Computed values

orthorhombic CuAgAl2 (space group Cmcm, #63) | r2SCAN meta-GGA | permittivity at 633 nm (ε1): -16 | permittivity at 633 nm (ε2): 44